Calculated properties

CdMg2Sb2 (P-4m2) / r²SCANh / calculated smallest direct gap 1.56 eV / crystallographic density Dx 4.60 g/cm3